Simulation summary

Task: estimate the ωB97M-V//r²SCAN+rVV10 result for the ligand transfer F* + Hacac → acac* + HF, which hands acac to the added Ga atom (originally bonded to 6 F) on GaF3 (01-12) with one GaF3 unit added (2.01 nm² supercell) (remark: r2SCAN+rVV10 missed its lab check on barriers; a bond has opened before the start, over an unknown barrier; a higher saddle may lie on the way; the barrier may be largely the molecule's release from another site).
Answer: forward activation barrier starting from the adsorbed reactant 1.56 eV, apparent activation barrier relative to the separated reactants -0.64 eV and reverse barrier height referenced to the adsorbed products 0.33 eV

Q: What does RPBE//r²SCAN+rVV10 give for the ligand transfer F* + In(CH3)3 → CH3* + InF(CH3)2, which hands CH3 to a top Al atom (originally bonded to 4 F and 2 O) on a-AlOF (1.39 nm² supercell) (remark: r2SCAN+rVV10 missed its lab check on barriers; a lower path may exist; no saddle was found; one site of one small amorphous model; the barrier may be largely the molecule's release from another site; the starting site has a lower form)?
A: The forward activation barrier starting from the adsorbed reactant is 1.54 eV.

Task: estimate the ωB97M-V//r²SCAN+rVV10 result for the reaction Zn(CH3)2(g) → ZnCH3* + CH3* (dissociative adsorption; ZnCH3 goes to the As atom and CH3 to the In atom) at two bonded surface atoms (bare In and bare As) on bare InAs(110) surface (1.57 nm² supercell) (remark: r2SCAN+rVV10 missed its lab check on barriers).
Answer: surface reaction barrier from the adsorbed reactant, E_act 0.50 eV, relative energy of the transition state (zero = separated reactants) -0.36 eV, reverse barrier 0.81 eV and overall energy barrier (largest rise from any state to a later one) 0.50 eV

Task: estimate the RPBE//r²SCAN+rVV10 result for the reaction I* + H* → HI(g) (recombinative desorption) at neighbouring atoms of two dimers in one row (Ge-I and Ge-H) on otherwise bare Ge(001)-(2×1) (2.56 nm² supercell) (remark: r2SCAN+rVV10 missed its lab check on barriers; no saddle was found).
Answer: barrier height 1.35 eV

Q: What does ωB97M-V//r²SCAN+rVV10 give for the ligand transfer O* + TiF4 → O-TiF3* + F*, which hands F to a top Sn atom (originally bonded to 5 O) on bare rutile-phase SnO2(110) slab (1.29 nm² supercell) (remark: not checked against measurements; a higher saddle may lie on the way; sensitive to the slab's thickness; the saddle may be that of another motion)?
A: The forward activation barrier starting from the adsorbed reactant is 0.33 eV, the apparent activation barrier relative to the separated reactants is -1.92 eV, the reverse barrier is 0.29 eV and the overall barrier (largest rise from any state to a later one) is 0.33 eV.

Task: estimate the HSE06-D3(BJ)//r²SCAN+rVV10 with a ωB97M-V cluster correction result for the etch step (*Si)(*SiH)2SiH + H2O(g) + NH3(g) → (*Si)(*SiH)2Si(OH) + H2(g) + NH3(g) (H2O replacing H, with NH3 as the proton's relay) on Si(110) surface with each topmost Si atom bonded to one H atom (cell area 1.25 nm²) (remark: r2SCAN+rVV10 missed its lab check on barriers).
Answer: E(TS) − E(adsorbed reactants) 1.19 eV, transition state energy E_TS referenced to the free reactants 0.63 eV and reverse activation energy from an intermediate 1.45 eV

Task: estimate the RPBE//r²SCAN+rVV10 result for the reaction O-H* + SiH3(NiPr2) → O-SiH3* + HNiPr2 (first ligand exchange) on 4H-SiC(0001) with every top Si atom capped by one OH (0.98 nm² supercell) (remark: r2SCAN+rVV10 missed its lab check on barriers; a higher saddle may lie on the way; a lower path may exist; on the hexagonally stacked one of this polytype's two terraces).
Answer: surface reaction barrier from the adsorbed reactant, E_act 1.23 eV and relative energy of the transition state (zero = separated reactants) 1.57 eV

Q: What does HSE06-D3(BJ)//r²SCAN+rVV10 with a ωB97M-V cluster correction give for the reaction Ga(CH3)2* + H* → GaCH3* + CH4(g) (elimination from an adsorbed fragment; the group's CH3 leaves with the other site's H) at the two atoms of one dimer (Ge-Ga(CH3)2 and Ge-H) on otherwise hydrogen-terminated Si(001)-2×1 surface (cell area 2.36 nm²) (remark: not checked against measurements)?
A: The activation energy E_a is 2.11 eV and the reverse activation barrier E_a,r with respect to the adsorbed products is 1.43 eV.

Q: What does rev-vdW-DF2 on r²SCAN+rVV10 geometries give for the reaction Si-O + H2S → Si-SH + H-O of one molecule with one Si-O bond in phosphosilicate glass with one P to eight Si (modelled as Si32P4O74) (at the bond with the lowest transition state found) (remark: barely checked against measurements; the glass is a bond-switching model; probably about 0.2 eV too low, to judge by coupled cluster on molecules)?
A: The E_act with respect to the molecule's most favorable state next to the bond is 1.26 eV.

Task: estimate the rev-vdW-DF2//r²SCAN+rVV10 result for the etch step (*O)3Si(OH) + HF(g) + NH3(g) → (*O)3SiF + H2O(g) + NH3(g) (HF replacing OH, with NH3 as the proton's relay) on SiO2(101) (α-cristobalite) with a surface hydroxyl density of 4.9 nm⁻² in the form of single silanols (1.63 nm² supercell) (remark: r2SCAN+rVV10 missed its lab check on barriers; a higher saddle may lie on the way; other bonds change too; the saddle covers only a later part of the step).
Answer: forward activation barrier starting from the adsorbed reactant 1.24 eV and largest cumulative energy rise from any state to a later one on the reaction and desorption pathway 1.50 eV

Q: What does r²SCAN+rVV10 give for the reaction O-H* + O-Zr(OH)3* → (O)2Zr(OH)2* + H2O (condensation; following O-H* + ZrCl4 → O-ZrCl3* + HCl and then O-ZrCl3* + H2O → O-ZrCl2(OH)* + HCl and then O-ZrCl2(OH)* + H2O → O-ZrCl(OH)2* + HCl and then O-ZrCl(OH)2* + H2O → O-Zr(OH)3* + HCl; the grafted Zr is bonded to one O and two OH of the surface) on hydroxylated α-Al2O3(0001) (15.3 bridging OH nm⁻²) (cell area 1.37 nm²) (remark: not checked against measurements)?
A: The activation energy E_a is 0.64 eV, the reverse activation barrier E_a,r with respect to the adsorbed products is 0.29 eV and the overall barrier E_b (biggest climb from any state to a downstream state, up to and including desorption) is 1.45 eV.

Q: What does HSE06-D3(BJ)//r²SCAN+rVV10 give for the etch step (*N)3Si(OH) + H2O(g) + H2O(g) → (*N)2Si(OH)2 + *NH + H2O(g) (H2O breaking the Si-N back bond, with a second H2O as the proton's relay) on β-Si3N4(10-10) with 4.5 NH2 and 4.5 NH per nm² (1.32 nm² cell) (remark: r2SCAN+rVV10 missed its lab check on barriers)?
A: The E(TS) − E(adsorbed reactants) is 2.76 eV, the transition state energy E_TS referenced to the free reactants is 1.52 eV and the reverse activation barrier with respect to the adsorbed final state is 1.47 eV.

Q: What does ωB97M-V//r²SCAN+rVV10 give for the reaction O-InCl2* + H2O → O-InCl(OH)* + HCl (co-reactant's ligand exchange; following O-H* + InCl3 → O-InCl2* + HCl; the grafted In is bonded to one O and one OH of the surface) on hydroxylated bixbyite In2O3(111) surface with a bridging OH density of 3.4 nm⁻² (1.78 nm² supercell) (remark: r2SCAN+rVV10 missed its lab check on barriers; a higher saddle may lie on the way; the saddle may be that of another motion)?
A: The surface reaction barrier from the adsorbed reactant, E_act is 1.69 eV, the relative energy of the transition state (zero = separated reactants) is 0.64 eV, the reverse activation energy from an intermediate is 0.13 eV and the max(E_j − E_i) over all states i and later states j of the reaction path, including the desorbed state is 1.94 eV.

Task: estimate the rev-vdW-DF2//r²SCAN+rVV10 result for the etch step *PdF + *F → PdF2(g) (the Pd is an adatom, and takes F from the terrace) on Pd(111) with 1.0 F per nm² on its terrace (1.05 nm² cell) (remark: not checked against measurements; its electronic state is in doubt; the saddle may be that of another motion).
Answer: activation energy barrier 0.00 eV and reverse barrier height referenced to the adsorbed products 0.78 eV

Task: estimate the HSE06-D3(BJ)//r²SCAN+rVV10 result for the ligand transfer F* + AlH(CH3)2 → H* + AlF(CH3)2, which hands H to a top Hf atom (originally bonded to 6 F) on amorphous HfF4 (1.39 nm² cell) (remark: r2SCAN+rVV10 missed its lab check on barriers; a lower path may exist; one site of one small amorphous model; the barrier may be largely the molecule's release from another site).
Answer: forward activation barrier starting from the adsorbed reactant 1.12 eV, apparent activation barrier relative to the separated reactants -0.76 eV, reverse barrier height referenced to the adsorbed products 0.67 eV and largest cumulative energy rise from any state to a later one on the reaction and desorption pathway 2.25 eV

Q: What does RPBE//r²SCAN+rVV10 give for the reaction GaCl3(g) → GaCl2* + Cl* (dissociative adsorption; GaCl2 goes to the As atom and Cl to the Al atom) at two bonded surface atoms (bare Al and bare As) on clean (110) surface of AlAs (cell area 1.36 nm²) (remark: r2SCAN+rVV10 missed its lab check on barriers; the saddle may be that of another motion)?
A: The E(TS) − E(adsorbed reactants) is 0.43 eV and the transition state energy E_TS referenced to the non-interacting reactants is -1.01 eV.